Computed values

compound, symmetry, case, method, remark, result
Sm2As4O9, P-1, F_{O}, the study of a defect in HSE06 (with r²SCAN's lattice and size correction), 4f levels left out, "donor level below the CBM (HSE06) 2.06 eV; EA − E_VBM of the defect (HSE06) 3.07 eV; distance of the deepest charge transition level from the closer band edge, calculated with HSE06 2.06 eV"
Hf7ZrO16, P-1, I on Zr's site, the study of a defect in HSE06 (with r²SCAN's lattice and size correction), -, "donor level below the CBM (HSE06) 2.60 eV; EA − E_VBM of the defect (HSE06) 3.02 eV; distance of the deepest charge transition level from the closer band edge, calculated with HSE06 2.60 eV"
ordered GeSe0.25S0.75, P-1, Ga_{Ge}, the study of a defect in HSE06 (with r²SCAN+rVV10's lattice and size correction), -, "donor level below the CBM (HSE06) 1.09 eV; EA − E_VBM of the defect (HSE06) 0.56 eV; distance of the deepest charge transition level from the closer band edge, calculated with HSE06 0.56 eV"
MgSnAsP, I212121, interstitial Zn, the study of a defect in HSE06 (with r²SCAN+rVV10's lattice and size correction), -, "donor level below the CBM (HSE06) 0.14 eV; distance of the deepest charge transition level from the closer band edge, calculated with HSE06 0.62 eV"
Bi7Ta3O18, P1, vanadium incorporated on the Bi sublattice, the study of a defect in HSE06 (with r²SCAN's lattice and size correction), -, "donor level below the CBM (HSE06) 1.68 eV; EA − E_VBM of the defect (HSE06) 2.74 eV; distance of the deepest charge transition level from the closer band edge, calculated with HSE06 1.73 eV"
Zr2ON2, C2/m, vanadium incorporated on the Zr sublattice, the study of a defect in HSE06 (with r²SCAN's lattice and size correction), -, "donor level below the CBM (HSE06) 1.27 eV; EA − E_VBM of the defect (HSE06) 2.11 eV; distance of the deepest charge transition level from the closer band edge, calculated with HSE06 1.27 eV"
ordered Sn0.75Ge0.25O2, Immm, Sb_{Sn}, a hydrogen-like model (on r²SCAN's band mass), a hydrogen-like estimate, "donor level below the CBM (HSE06) 0.02 eV; distance of the deepest charge transition level from the closer band edge, calculated with HSE06 0.02 eV"
ordered GeSe0.875S0.125, P-1, Sc_{Ge}, the study of a defect in HSE06 (with r²SCAN+rVV10's lattice and size correction), -, "donor level below the CBM (HSE06) 0.05 eV; distance of the deepest charge transition level from the closer band edge, calculated with HSE06 0.05 eV"